Computed values

compound & space group & system & theory & remark & result \\
\hline
orthorhombic HfNb$_2$TaN$_4$ & #25 & using the TaNb$_2$VN$_4$ cell parameters & r²SCAN & - & mean density of states in a window of roughly ±0.2 eV centred on E$_F$ 0.346 states/eV per atom \\
tetragonal AlCd$_2$LiSe$_4$ & #82 & - & SevenNet-l3i5 (machine-learned potential) & - & C$_{44}$ 19.07 GPa; Voigt-Reuss-Hill Poisson ratio ν$_{VRH}$ 0.329; polycrystalline longitudinal sound velocity 3.540 km s⁻¹; shear sound speed (polycrystalline) 1.789 km s⁻¹; Debye temperature (elastic) 200.0 K \\
tetragonal SnMnTl$_2$Se$_4$ & #121 & using the Tl$_2$MnSnTe$_4$ cell parameters & PBEsol+U & - & magnetization M 0.0 Bohr magnetons per atom \\
rhombohedral LaNaS$_2$ & #166 & - & r2SCAN+D3(BJ)-ATM & - & calculated energy gap 2.9 eV \\
tetragonal Pt$_8$Co & #139 & biaxially strained by +1.5% in the (001) plane, cell otherwise fixed & GGA-PBEsol & - & magnetization M 0.5 Bohr magnetons per atom \\
cubic InMgSrBa & #216 & - & optB86b-vdW & doubtful: it includes the strain energy of another functional's geometry & E$_f$ -0.3 eV atom⁻¹ \\
monoclinic AlGaK$_2$O$_4$ & #10 & - & HSE & - & mean atomic volume 12 Å3/atom \\
trigonal Ca$_2$SCl$_2$ & #164 & - & r2SCAN+D3(BJ) & without LO-TO splitting & maximum zone-center phonon frequency (no LO-TO splitting) 297 1/cm \\
trigonal Sr$_2$MgSb$_2$ & #164 & - & MS2 & - & calculated energy gap 0.0 eV \\
cubic AlMg$_3$ & #225 & - & TM & - & mean density of states in a window of roughly ±0.2 eV centred on E$_F$ 0.386 states/eV per atom; ⟨v$_F$⟩ 11.14 10⁵ m/s \\
Mo3WN2 & Pmm2 & +1% uniaxial strain along [001] & GGA-PBEsol & - & lowest Γ-point phonon frequency excluding acoustic modes (imaginary reported as negative) 133.1 1/cm \\
orthorhombic TiZrTa$_2$N$_4$ & #65 & - & PET-MAD-S 1.6 (machine-learned potential) & - & bulk elastic modulus 253 GPa \\
V2MoCr & #216 & -1.5% (001) biaxial strain & r²SCAN & - & mean atomic volume 13 Å3/atom \\
monoclinic Al$_4$PdCu$_3$Zr$_4$ & #10 & - & optB88-vdW & doubtful: a missing or small moment may come from starting with too little spin, or none & magnetization M 0.0 Bohr magnetons per atom \\
monoclinic AlBiTe$_3$ & #11 & - & PBE0-1/3 & doubtful: the k-mesh, or the interpolation on it, may be too coarse & calculated lowest direct bandgap 1.875 eV \\
orthorhombic Ir$_2$NiCr$_3$Zr$_6$ & #65 & - & r²SCAN & - & mean density of states in a window of roughly ±0.4 eV centred on E$_F$ 0.709 states/eV per atom; spin polarisation near the Fermi level -37.11 %; maximum spin magnetic moment on a single atom 2.231 μ_B \\
BaSrN6Cl2 & #6 & - & N12 & - & bulk elastic modulus 38 GPa \\
tetragonal Bi$_2$Mg$_2$NaK & #99 & - & PET-OMat-S (machine-learned potential) & - & lowest Γ-point phonon frequency excluding acoustic modes (imaginary reported as negative) 49.18 1/cm \\
orthorhombic Ni$_6$CuNb & #65 & under 4 GPa pressure & r2SCAN+SOC & - & mean density of states in a window of roughly ±0.2 eV centred on E$_F$ 1.008 states/eV per atom \\
monoclinic Sc$_6$SbAs$_3$Se$_2$ & #5 & - & GGA-PBEsol & - & mean density of states in a window of roughly ±0.4 eV centred on E$_F$ 0.353 states/eV per atom; Hill-averaged shear modulus G$_H$ 55.99 GPa; Hill Young's modulus E$_H$ 138.3 GPa; Voigt-Reuss-Hill Poisson ratio ν$_{VRH}$ 0.235; polycrystalline longitudinal sound velocity 5.567 km s⁻¹; shear sound speed (polycrystalline) 3.275 km s⁻¹ \\
monoclinic Zn$_2$MgRbKSe$_4$ & #8 & - & r²SCAN & - & mean separation ⟨d⟩ between rubidium and its 14 closest neighbors 3.720 angstrom; mean separation ⟨d⟩ between potassium and its 14 closest neighbors 3.687 angstrom \\
rhombohedral Al$_5$P$_2$As$_2$Sb & #160 & under 6 GPa pressure & MACE-MPA-0 (machine-learned potential) & - & lowest Γ-point phonon frequency excluding acoustic modes (imaginary reported as negative) 45.90 1/cm \\
rhombohedral AlY$_3$N$_4$ & #160 & - & GGA-PBEsol & - & E$_f$ -1.3 eV atom⁻¹ \\
triclinic Sn$_2$Pb$_2$CaSr$_3$O$_{12}$ & #1 & - & r²SCAN & - & direction-averaged optical dielectric constant 4.769; long-wavelength refractive index n$_∞$ averaged over polarisation directions 2.184 \\